{"compound": "potassium hydride (KH)", "space_group": "Fm-3m, No. 225", "method": "DFT (LDA)", "G_VRH [GPa]": 12.62, "Hill Young's modulus E_H [GPa]": 30.54, "elastic constant C11 [GPa]": 39.91, "elastic constant C12 [GPa]": 6.37, "elastic constant C44 [GPa]": 10.42, "maximum phonon frequency at Γ (simulation cell) [1/cm]": 685.7}